* CaSn5 in P6/mmm: r2SCAN meta-GGA n(Sn 5s) per atom summed over filled states 1.6, normalized first moment of the occupied Sn 5s projected density of states about EF -6.81 eV, n(Sn 5p) per atom summed over filled states 2.6, normalized first moment of the occupied Sn 5p projected density of states about EF -3.07 eV
* tetragonal Ag1 Mg2 Ni1 in P4/mmm, tetragonal: r2SCAN meta-GGA L* value 84, a* -3, yellowness (b*) -8, chroma C* 8
* rhombohedral Nb1 O12 P3 Ta1 in R3c, rhombohedral: r2SCAN meta-GGA cohesive energy with SOC 6.06 eV per atom
* K2Li2NpTe4 in C2/m: r²SCAN+rVV10 n(K 3p) per atom summed over filled states 6.0, VBM-referenced center of mass of the occupied K 3p partial DOS -13.65 eV, n(Np 6d) per atom summed over filled states 2.4, n(Np 5f) per atom summed over filled states 4.0, VBM-referenced center of mass of the occupied Np 5f partial DOS -0.85 eV, n(Te 5s) per atom summed over filled states 1.7
* orthorhombic As3 Au1 Ba2 in Fmmm, orthorhombic: r²SCAN+rVV10 reflectance at a wavelength of 450 nm 41 %, reflectance at a wavelength of 550 nm 44 %, reflectance at a wavelength of 633 nm 43 %, reflectance at a wavelength of 650 nm 42 %
* Ag2Zn4Al3 in C2/m: r2SCAN meta-GGA imaginary dielectric function ε2 (interband only) at 3 eV 11, imaginary dielectric function ε2 (interband only) at 5 eV 2.2
* monoclinic Cs4 Hf3 Se14 in C2/c, monoclinic: r²SCAN+rVV10 calculated lowest direct energy gap with spin–orbit effects 1.87 eV
* tetragonal Ba2 Bi1 Sb2 in P4/mbm, tetragonal: r²SCAN+rVV10 n(Ba 5p) per atom summed over filled states 6.0, normalized first moment of the occupied Ba 5p projected density of states about EF -14.09 eV, n(Bi 6s) per atom summed over filled states 1.9, normalized first moment of the occupied Bi 6s projected density of states about EF -10.82 eV, n(Bi 6p) per atom summed over filled states 3.7, normalized first moment of the occupied Bi 6p projected density of states about EF -2.29 eV